Calculations on N on O's site in amorphous InGaZnO4 of low density (5.53 g/cm³) (at an O site originally bonded to Zn at 2.07 Å, In at 2.09 Å, In at 2.15 Å, Zn at 2.17 Å, Fermi level at the conduction band minimum, against ½N2 and ½O2) with DD-PBE0 (remark: a learned potential made the glass; not checked against measurements, and a related check on crystals missed; a single hole may be bound too weakly; one site in one model) yield an E^f (q = 0) of 4.51 eV.
With r2SCAN with spin–orbit coupling, we obtain for D024 HfPd3 (P63/mmc) (r2SCAN structure) a v<sub>F</sub> (Fermi-surface average) of 6.17 ×10⁵ m/s.